Simulation summary

- C4H6O2Se2 in P-1, on the lattice of C4H6O2S2: r²SCAN+D3(BJ) lowest zone-center optical phonon frequency (negative if imaginary) 50.52 cm⁻¹
- Ba6Bi3S2 in I4/mmm: MACE-MPA-0 (machine-learned potential) lowest zone-center optical phonon frequency (negative if imaginary) -25.01 cm⁻¹
- C18H8B2N4O4 in P-1, at 1 GPa: r²SCAN+D3(BJ) lowest zone-center optical phonon frequency (negative if imaginary) 39.92 cm⁻¹
- AlAuF6 in R-3: SevenNet-l3i5 (machine-learned potential) lowest zone-center optical phonon frequency (negative if imaginary) -54.21 cm⁻¹